scalar-relativistic MP2 run on neutral K atom interacting with a neutral Lu atom in vacuum, lowest-lying state found, measured from the free-atom dissociation limit (remark: not checked against measurements) finished: two-body interaction energy at 2.8 Å separation = 0.948 eV, two-body interaction energy at 3 Å separation = 0.574 eV, two-body interaction energy at 3.25 Å separation = 0.258 eV
scalar-relativistic ωB97M-V run on an isolated pair of neutral Li and Tl atoms, lowest electronic state found, relative to the separate atoms (remark: not checked against measurements; lacks spin-orbit coupling, which matters here) finished: two-body interaction energy at 0.7 Å separation = 150.6 eV, two-body interaction energy at 0.8 Å separation = 95.77 eV, two-body interaction energy at 0.9 Å separation = 61.71 eV, two-body interaction energy at 1 Å separation = 40.35 eV, two-body interaction energy at 1.1 Å separation = 26.86 eV, two-body interaction energy at 1.2 Å separation = 18.17 eV
scalar-relativistic r2SCAN run on isolated O⁰–O⁰ atom pair, lowest-lying state found, measured from the free-atom dissociation limit (remark: not checked against measurements; the basis may hold a barely bound electron too tightly) finished: two-body interaction energy at 0.7 Å separation = 36.38 eV
scalar-relativistic ωB97M-V run on neutral Br atom interacting with a neutral In atom in vacuum, lowest-lying state found, measured from the free-atom dissociation limit (remark: not checked against measurements) finished: two-body interaction energy at 0.3 Å separation = 10265.6 eV, two-body interaction energy at 0.35 Å separation = 6957.9 eV, two-body interaction energy at 0.4 Å separation = 4930.5 eV, two-body interaction energy at 0.45 Å separation = 3471.4 eV, two-body interaction energy at 0.5 Å separation = 2500.8 eV, two-body interaction energy at 0.6 Å separation = 1410.0 eV
scalar-relativistic r2SCAN run on neutral Be atom interacting with a neutral K atom in vacuum, lowest-lying state found, measured from the free-atom dissociation limit (remark: not checked against measurements) finished: two-body interaction energy at 2.2 Å separation = 1.070 eV, two-body interaction energy at 2.4 Å separation = 0.551 eV, two-body interaction energy at 2.6 Å separation = 0.182 eV, two-body interaction energy at 2.8 Å separation = -0.125 eV, two-body interaction energy at 3 Å separation = -0.290 eV
scalar-relativistic CCSD(T) run on neutral Mg atom interacting with a neutral In atom in vacuum, lowest-lying state found, measured from the free-atom dissociation limit (remark: not checked against measurements) finished: two-body interaction energy at 1.1 Å separation = 66.66 eV, two-body interaction energy at 1.2 Å separation = 43.94 eV, two-body interaction energy at 1.3 Å separation = 29.82 eV, two-body interaction energy at 1.4 Å separation = 20.75 eV, two-body interaction energy at 1.5 Å separation = 14.76 eV, two-body interaction energy at 1.6 Å separation = 10.67 eV
scalar-relativistic LDA run on neutral Br atom interacting with a neutral Zr atom in vacuum, lowest-lying state found, measured from the free-atom dissociation limit (remark: not checked against measurements) finished: two-body interaction energy at 2.2 Å separation = -4.702 eV
scalar-relativistic r2SCAN run on neutral P atom interacting with a neutral Ge atom in vacuum, lowest-lying state found, measured from the free-atom dissociation limit (remark: not checked against measurements) finished: two-body interaction energy at 1.8 Å separation = -2.325 eV, two-body interaction energy at 2 Å separation = -3.252 eV
scalar-relativistic ωB97M-V run on neutral Cd atom interacting with a neutral Sb atom in vacuum, lowest-lying state found, measured from the free-atom dissociation limit (remark: not checked against measurements) finished: two-body interaction energy at 1.4 Å separation = 49.77 eV, two-body interaction energy at 1.5 Å separation = 32.74 eV, two-body interaction energy at 1.6 Å separation = 21.65 eV, two-body interaction energy at 1.8 Å separation = 9.440 eV, two-body interaction energy at 2 Å separation = 3.961 eV, two-body interaction energy at 2.2 Å separation = 1.538 eV
scalar-relativistic LDA run on neutral Na atom interacting with a neutral Ga atom in vacuum, lowest-lying state found, measured from the free-atom dissociation limit (remark: not checked against measurements) finished: two-body interaction energy at 1 Å separation = 53.24 eV, two-body interaction energy at 1.1 Å separation = 33.68 eV, two-body interaction energy at 1.2 Å separation = 22.04 eV, two-body interaction energy at 1.3 Å separation = 14.89 eV, two-body interaction energy at 1.4 Å separation = 10.30 eV, two-body interaction energy at 1.5 Å separation = 7.233 eV
scalar-relativistic PBE0 run on an isolated pair of neutral N and S atoms, lowest electronic state found, relative to the separate atoms (remark: not checked against measurements) finished: two-body interaction energy at 0.1 Å separation = 8463.1 eV, two-body interaction energy at 0.125 Å separation = 5949.8 eV, two-body interaction energy at 0.15 Å separation = 4406.9 eV, two-body interaction energy at 0.2 Å separation = 2662.1 eV, two-body interaction energy at 0.25 Å separation = 1713.8 eV, two-body interaction energy at 0.3 Å separation = 1142.2 eV
scalar-relativistic LDA run on neutral Sc atom interacting with a neutral Pt atom in vacuum, lowest-lying state found, measured from the free-atom dissociation limit (remark: not checked against measurements) finished: two-body interaction energy at 0.7 Å separation = 678.7 eV, two-body interaction energy at 0.8 Å separation = 390.8 eV, two-body interaction energy at 0.9 Å separation = 230.5 eV
scalar-relativistic LDA run on neutral He atom interacting with a neutral La atom in vacuum, lowest-lying state found, measured from the free-atom dissociation limit (remark: not checked against measurements) finished: two-body interaction energy at 0.35 Å separation = 667.3 eV, two-body interaction energy at 0.4 Å separation = 483.0 eV, two-body interaction energy at 0.45 Å separation = 360.9 eV, two-body interaction energy at 0.5 Å separation = 275.3 eV, two-body interaction energy at 0.6 Å separation = 165.0 eV, two-body interaction energy at 0.7 Å separation = 101.1 eV
scalar-relativistic MP2 run on an isolated pair of neutral Ga and Ba atoms, lowest electronic state found, relative to the separate atoms (remark: not checked against measurements) finished: two-body interaction energy at 1.5 Å separation = 28.39 eV, two-body interaction energy at 1.6 Å separation = 19.81 eV, two-body interaction energy at 1.8 Å separation = 9.711 eV, two-body interaction energy at 2 Å separation = 4.725 eV, two-body interaction energy at 2.2 Å separation = 2.235 eV, two-body interaction energy at 2.4 Å separation = 0.772 eV
scalar-relativistic Hartree-Fock run on an isolated pair of neutral Ga and Br atoms, lowest electronic state found, relative to the separate atoms (remark: not checked against measurements) finished: two-body interaction energy at 0.6 Å separation = 976.4 eV, two-body interaction energy at 0.7 Å separation = 557.8 eV, two-body interaction energy at 0.8 Å separation = 316.2 eV, two-body interaction energy at 0.9 Å separation = 188.8 eV, two-body interaction energy at 1 Å separation = 118.0 eV, two-body interaction energy at 1.1 Å separation = 75.99 eV
scalar-relativistic LDA run on neutral Te atom interacting with a neutral Hg atom in vacuum, lowest-lying state found, measured from the free-atom dissociation limit (remark: not checked against measurements) finished: two-body interaction energy at 2.6 Å separation = -0.873 eV
scalar-relativistic CCSD(T) run on neutral He atom interacting with a neutral W atom in vacuum, lowest-lying state found, measured from the free-atom dissociation limit (remark: not checked against measurements) finished: two-body interaction energy at 0.1 Å separation = 9147.6 eV, two-body interaction energy at 0.125 Å separation = 6256.2 eV, two-body interaction energy at 0.15 Å separation = 4474.2 eV, two-body interaction energy at 0.2 Å separation = 2479.9 eV, two-body interaction energy at 0.25 Å separation = 1501.7 eV, two-body interaction energy at 0.3 Å separation = 978.7 eV
scalar-relativistic r2SCAN run on neutral V atom interacting with a neutral Ga atom in vacuum, lowest-lying state found, measured from the free-atom dissociation limit (remark: not checked against measurements) finished: two-body interaction energy at 0.6 Å separation = 640.9 eV, two-body interaction energy at 0.7 Å separation = 374.0 eV, two-body interaction energy at 0.8 Å separation = 232.5 eV
scalar-relativistic r2SCAN run on neutral N atom interacting with a neutral Ga atom in vacuum, lowest-lying state found, measured from the free-atom dissociation limit (remark: not checked against measurements) finished: two-body interaction energy at 0.125 Å separation = 10348.4 eV, two-body interaction energy at 0.15 Å separation = 7454.6 eV, two-body interaction energy at 0.2 Å separation = 4225.3 eV, two-body interaction energy at 0.25 Å separation = 2638.0 eV, two-body interaction energy at 0.3 Å separation = 1776.7 eV, two-body interaction energy at 0.35 Å separation = 1241.5 eV
scalar-relativistic CCSD(T) run on an isolated pair of neutral Tc and I atoms, lowest electronic state found, relative to the separate atoms (remark: not checked against measurements) finished: two-body interaction energy at 0.35 Å separation = 8720.0 eV, two-body interaction energy at 0.4 Å separation = 6009.8 eV, two-body interaction energy at 0.45 Å separation = 4336.8 eV, two-body interaction energy at 0.5 Å separation = 3230.5 eV, two-body interaction energy at 0.6 Å separation = 1852.5 eV, two-body interaction energy at 0.7 Å separation = 1070.6 eV
scalar-relativistic Hartree-Fock run on an isolated pair of neutral Si atoms, lowest electronic state found, relative to the separate atoms (remark: not checked against measurements) finished: two-body interaction energy at 0.9 Å separation = 78.87 eV, two-body interaction energy at 1 Å separation = 54.04 eV, two-body interaction energy at 1.1 Å separation = 37.58 eV, two-body interaction energy at 1.2 Å separation = 26.02 eV, two-body interaction energy at 1.3 Å separation = 17.60 eV, two-body interaction energy at 1.4 Å separation = 11.47 eV
scalar-relativistic LDA run on neutral O atom interacting with a neutral Hf atom in vacuum, lowest-lying state found, measured from the free-atom dissociation limit (remark: not checked against measurements; lacks spin-orbit coupling, which matters here) finished: two-body interaction energy at 0.8 Å separation = 138.5 eV, two-body interaction energy at 0.9 Å separation = 76.43 eV, two-body interaction energy at 1 Å separation = 41.28 eV, two-body interaction energy at 1.1 Å separation = 20.03 eV, two-body interaction energy at 1.2 Å separation = 6.946 eV, two-body interaction energy at 1.3 Å separation = -1.131 eV
scalar-relativistic r2SCAN run on neutral Ne atom interacting with a neutral I atom in vacuum, lowest-lying state found, measured from the free-atom dissociation limit (remark: not checked against measurements) finished: two-body interaction energy at 1.8 Å separation = 4.253 eV, two-body interaction energy at 2 Å separation = 2.119 eV, two-body interaction energy at 2.2 Å separation = 1.022 eV, two-body interaction energy at 2.4 Å separation = 0.472 eV, two-body interaction energy at 2.6 Å separation = 0.204 eV, two-body interaction energy at 2.8 Å separation = 0.077 eV
scalar-relativistic ωB97M-V run on neutral C atom interacting with a neutral Xe atom in vacuum, lowest-lying state found, measured from the free-atom dissociation limit (remark: not checked against measurements) finished: two-body interaction energy at 1.6 Å separation = 4.991 eV, two-body interaction energy at 1.8 Å separation = 1.962 eV, two-body interaction energy at 2 Å separation = 0.703 eV, two-body interaction energy at 2.2 Å separation = 0.178 eV, two-body interaction energy at 2.4 Å separation = -0.028 eV